| Formula | Symmetry | Case | Method | Result |
|---|---|---|---|---|
| α-tin | - | [110]–[001] shear strain: +6.75% | WC | electronic density of states near the Fermi level (within about 0.2 eV) 0.096 states/eV per atom |
| hexagonal ordered Hf2Ga0.5Al0.5N | P-6m2, No. 187 | - | DFT-HSE06 | electronic density of states near the Fermi level (within about 0.2 eV) 0.282 states/eV per atom |
| Pt2AuZn3 | P4/mmm | at 1.5 GPa | DFT-PBEsol | electronic density of states near the Fermi level (within about 0.2 eV) 0.261 states/eV per atom |
| Hf2GeN | P63/mmc | -1.2% biaxial strain in the (0001) plane | LAK | electronic density of states near the Fermi level (within about 0.2 eV) 0.325 states/eV per atom; strain energy 3.242 meV/atom; mean in-plane normal stress in the tension-positive convention -2.801 GPa |
| Ba2Au | I4/mmm | - | DFT-HSE06 | electronic density of states near the Fermi level (within about 0.2 eV) 0.777 states/eV per atom; mean Fermi velocity ⟨v_F⟩ 4.781 10⁵ m/s |
| orthorhombic MoZrN | Pmn21, No. 31 | - | BEEF-vdW | electronic density of states near the Fermi level (within about 0.2 eV) 0.584 states/eV per atom |
| SrZnSi | P63/mmc | - | DFT-HSE06 | electronic density of states near the Fermi level (within about 0.2 eV) 0.126 states/eV per atom |
| PtSeTe | P-3m1 | -2.25% uniaxial strain along [1-100] | HSE06+D3(BJ) | electronic density of states near the Fermi level (within about 0.2 eV) 0.279 states/eV per atom; strain energy 4.971 meV/atom; σ (uniaxial, tension positive) -3.297 GPa |
| cubic SbRh3 | Pm-3m, No. 221 | keeping the VRh3 lattice | vdW-DF3-opt2 | electronic density of states near the Fermi level (within about 0.2 eV) 0.513 states/eV per atom; mean Fermi velocity ⟨v_F⟩ 3.688 10⁵ m/s |
| Sr3InO | Pm-3m | +2% biaxial strain in the (001) plane, other dimensions held | DFT-r2SCAN | electronic density of states near the Fermi level (within about 0.2 eV) 0.819 states/eV per atom; orientationally averaged unscreened plasma frequency 3.077 eV; ħω_p,ab 3.010 eV; ħω_p,c 3.207 eV; bulk resistivity × MFP, directional mean 22.18 10⁻¹⁶ Ω m²; ρλ figure of merit for basal-plane transport 23.83 10⁻¹⁶ Ω m² |
| Ni6Ge2Si | P-62m | - | HISS | electronic density of states near the Fermi level (within about 0.2 eV) 0.187 states/eV per atom |
| tetragonal Sn4AgCo | P4/mmm, No. 123 | - | DFT (LDA) | electronic density of states near the Fermi level (within about 0.2 eV) 0.472 states/eV per atom |
| L12 Rh3Ta | - | - | rVV10 | electronic density of states near the Fermi level (within about 0.2 eV) 0.576 states/eV per atom; mean Fermi velocity ⟨v_F⟩ 4.960 10⁵ m/s |
| orthorhombic Ge2Se | Cmcm, No. 63 | external pressure of 2 GPa | rVV10 | electronic density of states near the Fermi level (within about 0.2 eV) 0.093 states/eV per atom |
| tetragonal NiNbGe | P4/nmm, No. 129 | keeping the ZrNiGe lattice | WC | electronic density of states near the Fermi level (within about 0.2 eV) 0.872 states/eV per atom |
| trigonal ordered In0.5Ga0.5P0.5Sb0.5 | P3m1, No. 156 | - | DFT-PBEsol | electronic density of states near the Fermi level (within about 0.2 eV) 0.191 states/eV per atom; mean Fermi velocity ⟨v_F⟩ 3.554 10⁵ m/s |
| orthorhombic NbWC2 | Amm2, No. 38 | keeping the WMoC2 lattice | DFT (LDA) | electronic density of states near the Fermi level (within about 0.2 eV) 0.580 states/eV per atom |
| orthorhombic CoIrRuNb | Pmmm, No. 47 | +0.8% (001) biaxial strain | r²SCAN+rVV10 | electronic density of states near the Fermi level (within about 0.2 eV) 0.766 states/eV per atom; mean Fermi velocity ⟨v_F⟩ 4.297 10⁵ m/s; strain energy 2.627 meV/atom; mean in-plane normal stress in the tension-positive convention 3.704 GPa |
| cubic AuSc2Ag | Fm-3m, No. 225 | keeping the MgSc2Au lattice | r²SCAN-L | electronic density of states near the Fermi level (within about 0.2 eV) 0.786 states/eV per atom; mean Fermi velocity ⟨v_F⟩ 4.179 10⁵ m/s |
| gamma-molybdenum monocarbide | - | -2% (0001) biaxial strain | r²SCAN+rVV10 | electronic density of states near the Fermi level (within about 0.2 eV) 0.190 states/eV per atom; mean Fermi velocity ⟨v_F⟩ 5.839 10⁵ m/s; strain energy 22.02 meV/atom; mean in-plane normal stress in the tension-positive convention -17.72 GPa |
| Ni2Al | Cmc21 | - | r²SCAN-L | electronic density of states near the Fermi level (within about 0.2 eV) 0.751 states/eV per atom |
| tetragonal Zn3Au2Ni | P4/mmm, No. 123 | - | WC | electronic density of states near the Fermi level (within about 0.2 eV) 0.344 states/eV per atom |
| tetragonal AlPt5Hf | P4/mmm, No. 123 | - | rSCAN | electronic density of states near the Fermi level (within about 0.2 eV) 0.286 states/eV per atom |
| hexagonal SnNi | P63/mmc, No. 194 | - | WC | electronic density of states near the Fermi level (within about 0.2 eV) 0.517 states/eV per atom; mean Fermi velocity ⟨v_F⟩ 7.029 10⁵ m/s |